Simulation summary

When an α-In2Se3-type monolayer of Al2SSe2 (S-Al-Se-Al-Se from the bottom) (the polar form is the one with its fourfold metal below, in a form with sixfold metals and the middle anion off-centre, on its own relaxed lattice) is calculated with r2SCAN+rVV10 (remark: not checked against measurements), the energy relative to the polar form is 83.60 meV per 5-atom cell.